Compound  Case  Theory  Remark  non-specularity 1 − p of electron scattering (0 if specular)  Current-direction-averaged slope of film resistivity versus inverse thickness per surface, thick-film limit [μΩ cm nm]  Resistivity increase due to surface scattering times film thickness, per surface, for thick films carrying current along [01-1] [μΩ cm nm]  Resistivity increase due to surface scattering times film thickness, per surface, for thick films carrying current along [4-3-3] [μΩ cm nm]  non-specularity 1 − p of electron scattering, unrelaxed geometry (0 if specular)  Surface-scattering contribution to the resistivity–thickness product per surface, thick-film limit, for fully diffuse scattering (p = 0) [μΩ cm nm]
uncoated, contaminant-free fcc Ir(322) with an atomically flat surface  1×1 surface unit cell  PBEsol + spin-orbit coupling + Boltzmann transport  the same calculation in r2SCAN missed its lab check  0.729  4.83  3.89  5.78  0.720  6.63